First-principles data

According to hybrid DFT (HSE06), Ta replacing Zr next to Y replacing Zr in monoclinic ZrO2 [P21/c, monoclinic] (charge -1, spin 1/2, about C1 symmetry, nucleus: Zr with 7 O at 2.07 to 2.26 Å, 3.46 Å from the atom with the most spin) (remark: hardly checked against measurements for such a metal; the isotropic part is numerically unsure by about 3 MHz; the isotropic part lacks core polarization) has an isotropic ⁹¹Zr hyperfine coupling a of -5.46 MHz.